Calculated properties

Q: What does DFT-PBE give for the (100) face of BiAlNi2 [Pmn21] (film thickness 3.9 Å)?
A: The DOS within ~0.2 eV of E_F is 0.738 states/eV per atom.

Task: estimate the DFT-PBEsol result for the (11-20) face of AgCo [R-3m] (film thickness 6.7 Å).
Answer: DOS within ~0.2 eV of E_F 1.051 states/eV per atom, spin polarization P close to the Fermi level -70.74 % and largest local magnetic moment (spin contribution) 1.838 μ_B

Task: estimate the DFT-r2SCAN result for the (11-20) face of GaCuTe2 [R-3m] (film thickness 8.1 Å).
Answer: DOS within ~0.2 eV of E_F 0.418 states/eV per atom

Task: estimate the DFT-r2SCAN result for the (100) face of TiZrGeSi3 [C2] (film thickness 6.6 Å).
Answer: DOS within ~0.2 eV of E_F 0.516 states/eV per atom

Task: estimate the DFT-PBEsol result for the (110) face of CuAu-type BiNa (film thickness 7.2 Å) (remark: doubtful).
Answer: DOS within ~0.2 eV of E_F 0.803 states/eV per atom

Task: estimate the DFT-PBEsol result for the (001) face of NbTiN2 [I41/amd] (film thickness 4.3 Å).
Answer: DOS within ~0.2 eV of E_F 0.767 states/eV per atom

Q: What does DFT-PBE give for NiCuAl2 [P4/mmm]?
A: The DOS within ~0.2 eV of E_F is 0.239 states/eV per atom, the mean carrier speed at the Fermi energy is 8.937 10⁵ m/s, the modulus of rigidity (Hill average) is 61.61 GPa, the VRH Young's modulus is 160.7 GPa, the single-crystal elastic constant C11 is 175.9 GPa and the single-crystal elastic constant C12 is 117.8 GPa.

Q: What does WC give for the (100) face of InAgSe2 [P4/nmm] (film thickness 5.9 Å)?
A: The DOS within ~0.2 eV of E_F is 0.578 states/eV per atom.

Q: What does DFT-PBEsol give for a (111)-oriented film of Rh (~11 Å thick, outermost Rh replaced by Pd)?
A: The DOS within ~0.2 eV of E_F is 1.336 states/eV per atom.

Q: What does DFT-PBE give for the (110) face of PdPtFe2 [Pmmm] (film thickness 4.4 Å)?
A: The DOS within ~0.2 eV of E_F is 0.869 states/eV per atom, the spin polarization P close to the Fermi level is -64.86 % and the largest local magnetic moment (spin contribution) is 3.048 μ_B.

Task: estimate the DFT-PBE result for the (0001) face of CuAu2 [P-3m1] (film thickness 6.6 Å).
Answer: DOS within ~0.2 eV of E_F 0.314 states/eV per atom

Task: estimate the DFT-PBEsol result for a (110)-oriented film of CuPtHf2 (~9 Å thick, outermost Cu replaced by Au).
Answer: DOS within ~0.2 eV of E_F 0.847 states/eV per atom